{"formula": "Bi₂MgO₄", "sg": "C2/m", "case": "(010) facet, 8.4 Å film", "xc": "HSE06", "ionization potential [eV]": 5.84}
{"formula": "MgSe₂", "sg": "C2/m", "case": "(010) facet, 8.9 Å film", "xc": "LDA", "ionization potential [eV]": 5.16}
{"formula": "HgSbAs", "sg": "P3m1", "case": "(11-20) facet, 4.0 Å film", "xc": "HSE06", "ionization potential [eV]": 4.82}
{"formula": "AlCs₆Sb₃", "sg": "P2₁/m", "case": "(010) facet, 9.7 Å film", "xc": "r²SCAN", "ionization potential [eV]": 2.13}
{"formula": "LiKO", "sg": "Cmce", "case": "(001) facet, 9.6 Å film", "xc": "PBEsol", "ionization potential [eV]": 4.07}
{"formula": "SnCa₂S₄", "sg": "Pbam", "case": "(100) facet, 14.1 Å film", "xc": "r²SCAN", "ionization potential [eV]": 5.60}
{"formula": "ThCs₂I₆", "sg": "Fm-3m", "case": "(111) facet, 13.7 Å film", "xc": "r²SCAN", "ionization potential [eV]": 6.18}
{"formula": "PdGeS₃", "sg": "Cmc2₁", "case": "two-dimensional crystal, 2 layers", "xc": "HSE06", "ionization potential [eV]": 6.27}
{"formula": "SnAg₂RaS₄", "sg": "I222", "case": "(010) facet, 3.6 Å film", "xc": "r²SCAN", "ionization potential [eV]": 5.94}
{"formula": "BiYO₂I₂", "case": "bromine-for-iodine substitution (Br_{I}) (next to 1 Bi, 4 I, 4 O and 4 Y) in a sheet, 1 in 8", "xc": "WC", "remark": "doubtful", "ionization potential [eV]": 6.04}
{"formula": "MgTe", "case": "(010) film, about 14 Å thick, with S for the outermost Te", "xc": "LDA", "ionization potential [eV]": 5.58}
{"formula": "ZrBa₂Li₂S₅", "sg": "C2/m", "case": "(010) facet, 4.0 Å film", "xc": "r²SCAN", "ionization potential [eV]": 5.52}
{"formula": "PtK₂H₄", "sg": "P4₂/mnm", "case": "(100) facet, 11.1 Å film", "xc": "TM", "ionization potential [eV]": 4.70}
{"formula": "perovskite zinc metagermanate", "sg": "Pnma", "case": "(001) facet, 5.0 Å film", "xc": "HSEsol", "ionization potential [eV]": 7.64}
{"formula": "AuSr₂Sb", "sg": "Fm-3m", "case": "(110) facet, 5.5 Å film", "xc": "HSE06", "ionization potential [eV]": 3.24}
{"formula": "ScAsS", "sg": "P4/nmm", "case": "(100) facet, 7.3 Å film", "xc": "SCAN+rVV10", "ionization potential [eV]": 5.17}
{"formula": "ScAsSe", "sg": "Pnma", "case": "(001) facet, 18.1 Å film", "xc": "r²SCAN", "ionization potential [eV]": 5.05}
{"formula": "AlGaTe₃", "sg": "Cc", "case": "(010) facet, 12.6 Å film", "xc": "HLE17", "ionization potential [eV]": 6.21}
{"formula": "BiScTe₃", "case": "two-dimensional crystal", "xc": "HISS", "remark": "doubtful", "ionization potential [eV]": 6.81}
{"formula": "Sr2NF", "case": "(001) film, about 13 Å thick, with H for the outermost F", "xc": "r²SCAN", "ionization potential [eV]": 2.57}
{"formula": "Sr4PbS5", "sg": "I4/mmm", "case": "(100) surface, 8.4 Å film", "xc": "GAM", "ionization potential [eV]": 4.32}
{"formula": "AuNaSe₂", "sg": "P2₁/c", "case": "(010) facet, 4.2 Å film", "xc": "HISS", "ionization potential [eV]": 5.71}
{"formula": "Cs₂Sb₂Al₂O₇", "sg": "P-3m1", "case": "(10-11) facet, 8.7 Å film", "xc": "BLYP", "ionization potential [eV]": 4.15}
{"formula": "ZnSeF", "sg": "C2", "case": "(100) facet, 17.0 Å film", "xc": "r²SCAN", "ionization potential [eV]": 6.02}